First-principles data

With r2SCAN, we obtain for Cu_Au in cubic Ca₂AuAg in Fm3̄m (on 1 of 8 sublattice sites) a lattice constant a of 7.270 Å, a mean distance from the doped site to its 8 nearest neighbours of 3.148 Å and a change in volume per atom of -0.178 %.
With r2SCAN, we obtain for In substituting for Sn (site 2 of 2) in PbSn2HgTe4 in P2/m (12.5% In) a lattice constant a of 7.803 Å, a lattice constant b of 4.441 Å, a lattice constant c of 7.835 Å, a mean distance from the doped site to its 6 nearest neighbours of 3.075 Å and a change in volume per atom of -0.442 %.
Calculations on a freestanding sheet of ThNI with HSE06 yield a lattice constant a of 4.099 Å and a height between the outermost atoms of 6.272 Å.
With r2SCAN, we obtain for Au2Pd3Sn2 in C2/m a lattice constant a of 9.114 Å, a lattice constant b of 4.088 Å, a lattice constant c of 6.655 Å, a density of 12.89 g/cm³, a mean distance to the nearest neighbour of 2.772 Å and a β of the conventional cell of 99.02 °.
With r2SCAN, we obtain for Sc2Zr2Ag in I4/mmm a lattice constant a of 3.216 Å and a lattice constant c of 21.37 Å.
With r2SCAN, we obtain for MgHg5SeTe5 in P1 a lattice constant a of 4.604 Å, a lattice constant b of 9.187 Å and a lattice constant c of 10.20 Å.
Calculations on Ag_Pd in tetragonal BaPdRhGe₂ in I4̄m2 (on 1 of 5 sublattice sites) with r2SCAN yield a lattice constant a of 4.258 Å, a lattice constant c of 12.20 Å, a mean distance from the doped site to its 4 nearest neighbours of 2.533 Å and a change in volume per atom of 0.317 %.
With r2SCAN, we obtain for tetragonal Zr₃PdZn₂ in P4/mmm a lattice constant a of 3.332 Å and a lattice constant c of 9.941 Å.
With r2SCAN, we obtain for Al_Ga (site 3 of 3) in monoclinic ScCu₄Ga₃O₈ in P2/m (on 1 of 6 sublattice sites) a lattice constant a of 5.219 Å, a lattice constant b of 3.016 Å, a lattice constant c of 11.41 Å, a mean distance from the doped site to its 6 nearest neighbours of 1.948 Å and a change in volume per atom of -1.103 %.
With HSE06, we obtain for tetragonal Ag₂CdI₄ in I4̄2m a lattice constant a of 6.618 Å, a lattice constant c of 12.78 Å, a density of 4.960 g/cm³, a mean distance to the nearest neighbour of 2.832 Å and a shortest distance between two atoms of 2.818 Å.
With PBEsol, we obtain for La2YCu3O6 in C2/m a lattice constant a of 15.58 Å, a lattice constant b of 3.711 Å, a lattice constant c of 7.055 Å, a density of 5.383 g/cm³, a mean distance to the nearest neighbour of 1.936 Å and a β of the conventional cell of 98.86 °.
With r2SCAN, we obtain for rhombohedral La₈P₃Se₅ in R3̄m a lattice constant a of 8.594 Å and a lattice constant c of 21.22 Å.
Calculations on Ga_B in tetragonal Mg₂Ir₅B₂As in P4/mbm (on 1 of 12 sublattice sites) with r2SCAN yield a lattice constant a of 9.376 Å, a lattice constant c of 3.018 Å, a mean distance from the doped site to its 6 nearest neighbours of 2.420 Å and a change in volume per atom of 1.629 %.
With r2SCAN, we obtain for orthorhombic Tl₂S₂Te in Cmc2₁ a lattice constant a of 7.451 Å, a lattice constant b of 10.51 Å, a lattice constant c of 7.543 Å, a density of 6.752 g/cm³, a mean distance to the nearest neighbour of 2.737 Å and a shortest distance between two atoms of 2.433 Å.
With r2SCAN, we obtain for tetragonal La₂Ir₄AlSn₃ in P4̄m2 a lattice constant a of 4.407 Å and a lattice constant c of 10.93 Å.
With r2SCAN, we obtain for Ti_Y (14-fold site) in tetragonal MgY₄Rh₅ in P4/mmm (on 1 of 16 sublattice sites) a lattice constant a of 3.348 Å, a lattice constant c of 16.63 Å, a mean distance from the doped site to its 14 nearest neighbours of 3.004 Å and a change in volume per atom of -1.406 %.
With r2SCAN, we obtain for Fe5Pt2PdNi2 in P4/mmm a lattice constant a of 2.666 Å and a lattice constant c of 18.10 Å.
With PBEsol, we obtain for orthorhombic TbZn₃ in Pnma a lattice constant a of 6.548 Å, a lattice constant b of 4.337 Å, a lattice constant c of 9.887 Å, a density of 8.399 g/cm³, a mean distance to the nearest neighbour of 2.635 Å and a shortest distance between two atoms of 2.518 Å.
With PBEsol, we obtain for Sc substituting for La in MgLa2TiO6 in P21/c (1 in 8) a lattice constant a of 5.476 Å, a lattice constant b of 5.572 Å, a lattice constant c of 9.513 Å, a mean distance from the doped site to its 8 nearest neighbours of 2.420 Å and a change in volume per atom of -1.315 %.
With r2SCAN, we obtain for Si_Ga (site 1 of 2) in triclinic CdGa₂Se₂Te₂ in P1 (on 1 of 10 sublattice sites) a lattice constant a of 5.988 Å, a lattice constant b of 6.071 Å, a lattice constant c of 7.049 Å, a mean distance from the doped site to its 4 nearest neighbours of 2.518 Å and a change in volume per atom of 0.319 %.
Calculations on KLuO2 in R-3m with r2SCAN yield a lattice constant a of 3.372 Å and a lattice constant c of 18.54 Å.
Calculations on tetragonal Sr₄PtAg in P4/mmm with r2SCAN yield a lattice constant a of 5.341 Å and a lattice constant c of 7.624 Å.
With HSE06, we obtain for S_O (site 2 of 5) in triclinic K₂MgH₄Cr₂O₁₀ in P1̄ (on 1 of 20 sublattice sites) a lattice constant a of 5.815 Å, a lattice constant b of 6.602 Å, a lattice constant c of 7.744 Å, a mean distance from the doped site to its nearest neighbour of 2.074 Å and a change in volume per atom of 5.019 %.
Calculations on tetragonal Ta₄CdRh₁₁ in P4/mmm (middle dopant–dopant configuration) with r2SCAN yield a lattice constant a of 7.862 Å, a lattice constant c of 7.634 Å and a shortest distance between the two Cd atoms of 3.817 Å.
Calculations on Fe_Mn in tetragonal Mn₂B in I4/mcm (on 1 of 16 sublattice sites) with PBEsol yield a lattice constant a of 5.011 Å, a lattice constant c of 4.059 Å, a mean distance from the doped site to its 15 nearest neighbours of 2.441 Å and a change in volume per atom of -0.055 %.
With r2SCAN, we obtain for Si substituting for Al (next to 3 Al, 12 Fe and 1 Nb) in NbFe8Al3 in P3m1 (1 in 9) a lattice constant a of 4.802 Å, a lattice constant c of 7.737 Å, a mean distance from the doped site to its 16 nearest neighbours of 2.822 Å and a change in volume per atom of -0.428 %.
Calculations on orthorhombic Li₂BeSi in Imm2 with PBEsol yield a lattice constant a of 4.054 Å, a lattice constant b of 4.055 Å, a lattice constant c of 5.732 Å, a density of 1.796 g/cm³, a mean distance to the nearest neighbour of 2.482 Å and a mean distance from Si to its 8 nearest neighbours of 2.483 Å.
With r2SCAN, we obtain for Mo_Nb (site 3 of 7) in trigonal TiNb₇Al₄C₄ in P3m1 (doped with 3.57% molybdenum) a lattice constant a of 3.092 Å, a lattice constant c of 27.85 Å, a mean distance from the doped site to its 3 nearest neighbours of 2.148 Å and a change in volume per atom of -0.385 %.
With r2SCAN, we obtain for Ge_Cd in hexagonal CdSe (on 1 of 18 sublattice sites) a lattice constant a of 4.344 Å, a lattice constant c of 7.101 Å, a mean distance from the doped site to its 4 nearest neighbours of 2.708 Å and a change in volume per atom of 0.528 %.
Calculations on Ni_In (site 2 of 2) in γ-InSe (on 1 of 14 sublattice sites) with r2SCAN+rVV10 yield a lattice constant a of 4.013 Å, a lattice constant c of 24.93 Å, a mean distance from the doped site to its 4 nearest neighbours of 2.381 Å and a change in volume per atom of -1.861 %.
With PBEsol, we obtain for Sc4CoCu3 in P4/mmm a lattice constant a of 3.159 Å, a lattice constant c of 12.86 Å, a density of 5.556 g/cm³, a mean distance to the nearest neighbour of 2.739 Å and a shortest distance between two atoms of 2.694 Å.
Calculations on H_O in delafossite AgAlO₂ in R3̄m (on 1 of 14 sublattice sites) with r2SCAN yield a lattice constant a of 2.884 Å, a lattice constant c of 18.70 Å, a mean distance from the doped site to its 4 nearest neighbours of 2.140 Å and a change in volume per atom of 1.996 %.